{"compound": "Sn2PbSi5", "space_group": "No. 6", "system": "biaxial ε∥ = +1.2%, (001) plane", "method": "PBE", "longest Pb–neighbour distance in the first coordination sphere [Å]": 2.900, "perpendicular strain ε⊥ along the (001) normal [%]": -0.556}
{"compound": "MgPb2Se2Te", "space_group": "No. 44", "system": "biaxial ε∥ = +0.75%, (010) plane", "method": "PBEsol", "longest Pb–neighbour distance in the first coordination sphere [Å]": 3.271, "perpendicular strain ε⊥ along the (010) normal [%]": -0.168}
{"compound": "Pb2Cd3S4Se", "space_group": "Imm2", "method": "PBEsol", "longest Pb–neighbour distance in the first coordination sphere [Å]": 2.907}
{"compound": "BaPb2As2O8", "space_group": "No. 1", "system": "biaxial ε∥ = -2%, (010) plane", "method": "PBEsol", "longest Pb–neighbour distance in the first coordination sphere [Å]": 2.955, "perpendicular strain ε⊥ along the (010) normal [%]": 2.628}
{"compound": "Ti2CdPb", "space_group": "No. 47", "system": "biaxial ε∥ = +1.5%, (001) plane", "method": "PBE", "longest Pb–neighbour distance in the first coordination sphere [Å]": 3.131, "perpendicular strain ε⊥ along the (001) normal [%]": -1.010}
{"compound": "PbSiGe2", "space_group": "No. 25", "system": "uniaxial strain ∥ [100]: +1.5%", "method": "PBE", "longest Pb–neighbour distance in the first coordination sphere [Å]": 2.727, "⟨ε⊥⟩ [%]": -0.380}
{"compound": "PbSn", "space_group": "F222", "system": "-0.5% biaxial strain in the (100) plane", "method": "PBEsol", "longest Pb–neighbour distance in the first coordination sphere [Å]": 3.216, "perpendicular strain ε⊥ along the (100) normal [%]": 0.344}
{"compound": "Pb2SnO3", "space_group": "P21/m", "system": "-3.6% uniaxial strain along [100]", "method": "rev-vdW-DF2", "longest Pb–neighbour distance in the first coordination sphere [Å]": 2.382, "⟨ε⊥⟩ [%]": 0.460}